Computed values

| compound | symmetry | functional | result |
|---|---|---|---|
| In$_{2}$OSc$_{2}$Y$_{2}$ | I4/mmm | r2SCAN | bulk modulus 78 GPa |
| CoLa$_{2}$O$_{6}$Pt | R$\bar{3}$ | r²SCAN+U | electrons per atom (filled shells, Pt 5d) 7.6; band centre from the valence band top (filled shells, Pt 5d) -3.81 eV; electrons per atom (filled shells, O 2p) 4.9; band centre from the valence band top (filled shells, O 2p) -3.25 eV |
| LaO$_{8}$Sr$_{3}$Ti$_{2}$ | P1 | r²SCAN+U | calculated least direct gap 0.87 eV |
| Ca$_{2}$Pt$_{4}$Y$_{3}$ | P2$_{1}$/c | r2SCAN | energy of formation -1.15 eV/atom |